First-principles data

When Al_Zr-Ti_Hf in HfZrO4 (hafnium zirconate) in #7 (polar orthorhombic phase, Hf and Zr in alternate (001) planes, charge -2, spin 1/2, about C1 symmetry, nucleus: Hf with 7 O at 2.02 to 2.31 Å, 3.78 Å from the atom with the most spin) is calculated with r²SCAN on HSE06 geometries (remark: hardly checked against measurements for such a metal; the isotropic part lacks core polarization), the ¹⁷⁷Hf Fermi contact hyperfine interaction is 2.40 MHz and the ¹⁷⁷Hf dipolar HFC A_dip (A∥ = A_iso + 2A_dip) is 0.26 MHz.

When vacancy-mediated migration of Hf in hexagonal Ti2AlC in #194 (replacing aluminum, with an aluminum-site vacancy as its partner) is calculated with PBEsol on r²SCAN geometries (remark: the same calculation in r2SCAN missed its lab check; an upper bound; diffusion in real samples may be far faster), the Q with thermal equilibrium vacancies (relative to bulk Al) is 3.99 eV.

When a Si dangling bond (backed by three Si) near the interface of HfSiO4 on Si(001) (0.6 Å into the Si from interface 1, the upper (001) face of Si against HfSiO4, total charge 0, reaction: Si-H + HCl → Si-Cl + H2) is calculated with r²SCAN+rVV10 (remark: one path at one site in one model; not checked against measurements), the initial state (IS) energy with the noninteracting neutral passivated defect and HCl gas molecule as the reference is 0.42 eV, the E_TS − [E(neutral passivated site) + E(HCl, gas)] is 0.83 eV, the E_FS relative to isolated neutral passivated site + HCl(g) is -0.35 eV and the reaction energy from isolated reactants to isolated products is -0.37 eV.

When a Ga atom (bonded to 4 O; 3.45 Å from the defect) at an O vacancy holding one H (charge +1; as H on metal; the missing O was bonded to 1 In and 2 Ga; nearest metals Ga at 1.8 Å, Ga at 1.9 Å, In at 2.4 Å, Ga at 3.2 Å and Ga at 3.5 Å) in amorphous In-Ga-Zn-O (In:Ga:Zn = 1:4:1) is calculated with r2SCAN (remark: such values missed their lab check; a learned potential made the glass), the C_Q (e²qQ/h) of ⁷¹Ga is -13.6 MHz and the quadrupole asymmetry parameter η is 0.44.

When the reaction H2O(g) → OH* + H* (dissociative adsorption; OH goes to the Ge adatom and H to the Ge rest atom) at an adatom and the nearest rest atom (bare Ge and bare Ge) on clean Ge(111)-2×2 with adatoms (1.66 nm² cell) is calculated with transition-state theory on HSE06-D3(BJ)//r²SCAN+rVV10 (remark: r2SCAN+rVV10 missed its lab check on barriers), the log₁₀ of the rate of crossing the barrier from the gas, per free site, in s⁻¹, at p = 1 Torr and T = 300 °C is -1.2, the log₁₀ of the rate of crossing the barrier from the gas, per free site, in s⁻¹, at p = 1 Torr and T = 400 °C is -0.7, the log₁₀ of the rate of crossing the barrier from the gas, per free site, in s⁻¹, at p = 1 Torr and T = 500 °C is -0.3, the log10[k(300 °C)/s⁻¹], starting from the adsorbed state is 5.7, the log10[k(400 °C)/s⁻¹], starting from the adsorbed state is 6.5 and the log10[k(500 °C)/s⁻¹], starting from the adsorbed state is 7.1.

We ran HSE06 on r²SCAN geometries on a Zn atom (bonded to 4 O; 3.72 Å from the defect) at an O vacancy holding one H (charge +1; as H on metal; the missing O was bonded to 2 Ga and 1 Zn; nearest metals Ga at 1.7 Å, Zn at 2.0 Å, Ga at 2.9 Å, Zn at 3.1 Å and Ga at 3.4 Å) in amorphous GaZnO_x (Ga/Zn = 1/5) (remark: such values missed their lab check; a learned potential made the glass) and found that its ⁶⁷Zn quadrupolar coupling constant C_Q is 27.8 MHz.

When the recoil ejection of HfCl2 from the surface of m-HfO2(-111) surface, modified from bare by replacing O with 2 Cl (0.8 nm⁻²) (collective kick of the HfCl2 unit (shared ligands in) along the surface normal, outward, 5 Hf–O and 3 Cl–Hf bonds to the surface, Hf at −1.77 Å relative to the highest atom, 1.31 nm² cell, 0 K) is calculated with r²SCAN molecular dynamics (remark: not checked against measurements), the kinetic energy left in the outward centre-of-mass motion of HfCl2O once free of the surface, estimated for a recoil of 18.04 eV is 0.55 eV, the kinetic energy left in the outward centre-of-mass motion of HfCl2O once free of the surface, estimated for a recoil of 20.07 eV is 2.14 eV and the kinetic energy left in the outward centre-of-mass motion of HfCl2O once free of the surface, estimated for a recoil of 27.81 eV is 8.29 eV.

When the reaction Cu(hfac)(cod)* → Cu(cyclo[CCH2CH2CHCHCH2CH2CH])(hfac)* + H* on Al-terminated θ-CuAl2(001) precovered with 15.9 Al per nm² (1.83 nm² cell, cod: 1,5-cyclooctadiene, hfac: hexafluoroacetylacetonate) is calculated with harmonic transition-state theory on optB88-vdW//rev-vdW-DF2 (remark: the same calculation in rev-vdW-DF2 missed its lab check on clean surfaces' barriers; the surface itself rearranges; may be too fast, as any rise to the separated fragments isn't counted), the lg(k_fwd/s⁻¹) at 200 °C is -3.4, the lg(k_fwd/s⁻¹) at 300 °C is -0.6, the lg(k_fwd/s⁻¹) at 400 °C is 1.3 and the reactive sticking coefficient at 300 °C (log10) is 0.0.

When C interstitial near the nitrided SiO2/4H-SiC interface on the polar (0001) and (000-1) faces (1.8 Å into the amorphous SiO2 from interface 1, the Si face, (0001), of 4H-SiC against nitrided SiO2, bonded to 1 C + 1 H at charge +2, bonded to 1 C + 2 Si at charge -2, Fermi level at the VBM of 4H-SiC, against graphite) is calculated with HISS (remark: one site in one model; not checked against measurements), the formation energy, charge state -1 is 3.77 eV.

We ran r2SCAN on an added Ru atom in a-GeSe (charge q = +4, E_F − E_VBM = E_g/2, mean of the per-cell minimum-energy sites) (remark: not checked against measurements; a learned potential made the glass; charge or spin leaves the guest in some cells) and found that its solution energy relative to bulk Ru is 1.18 eV and its solution energy relative to a free Ru atom is -5.09 eV.

We ran HSE06 on O vacancy close to the Si(111)/SiO2 interface (distance to interface 1 = 4.5 Å, in a-SiO2, Si coordination number 2) (remark: one site in one model; one charge is only metastable; this method missed its lab check) and found that its mass-weighted atomic displacement on charge capture or emission, ΔQ (+2/+1) is 3.8 amu^½ Å.

We ran rev-vdW-DF2 on the reaction cyclo[CH(CH3)CH2N(CH3)2SiHO]* → SiHN(CH2CH(CH3)(O))(CH3)2* on Ni(111) (remark: not checked against measurements) and found that its ΔE_rxn (species adsorbed separately) is 0.90 eV.

When the reaction RhCp(CO)2* → RhCp(CO)* + CO* on Rh(211) precovered with 1.7 (Cp) per nm² (1.78 nm² cell) is calculated with RPBE//rev-vdW-DF2 (remark: the layer rearranges into a higher form than its reference, and a lower one may exist; the search may have missed a lower arrangement of the layer), the E_TS relative to the gas-phase reactant is -1.12 eV and the ΔE_a,app (covered − clean), with gas-phase reference states is 1.33 eV.

When one HF molecule in Si40O70 model of amorphous SiOₓ with x = 1.75 (at one cell's bottleneck, in a ring of 8 Si and 7 O atoms, centred 2.09 Å from the nearest atom of the undisturbed glass, closest contact H to O 1.57 Å) is calculated with PBE0-D3(BJ) on r²SCAN+rVV10 geometries (remark: not checked against measurements; the glass is a bond-switching model; one of the path's saddles is unconfirmed, so the barrier may be too low), the energy barrier for permeation from the gas phase to the highest saddle point on the most favourable path through the glass is 0.30 eV and the overall diffusion barrier along the optimal minimum-energy path (MEP) through the glass, referenced to the lowest-energy site is 0.71 eV.

When the reaction N-TaCl4* + N2H4 → N-TaCl3(NHNH2)* + HCl (co-reactant's ligand exchange; following N-H* + TaCl5 → N-TaCl4* + HCl; the grafted Ta is bonded to one N of the surface; one surface proton has also moved) on β-Si3N4(0001) with 6.0 NH2 and 6.0 NH per nm² (1.50 nm² cell) is calculated with HSE06-D3(BJ)//r²SCAN+rVV10 with a ωB97M-V cluster correction (remark: r2SCAN+rVV10 missed its lab check on barriers; a higher saddle may lie on the way; other bonds change too), the activation energy from the adsorbed state is 1.42 eV, the E_TS relative to the separated reactants is 0.43 eV and the E_a,rev from an intermediate is 0.52 eV.

We ran r2SCAN on Y on Al's site next to interstitial N in wurtzite AlN in P63mc (charge -3) and found that its Bader effective charge of an individual Al atom at a distance of 3.1 Å from the defect center is 2.41 e, its Bader effective charge of an individual N atom at a distance of 3.3 Å from the defect center is -2.33 e, its Bader effective charge of an individual Al atom at a distance of 3.4 Å from the defect center is 2.39 e, its Bader effective charge of an individual N atom at a distance of 3.8 Å from the defect center is -2.41 e and its average Bader charge of 2 Al atoms 4.7 Å from the defect center is 2.39 e.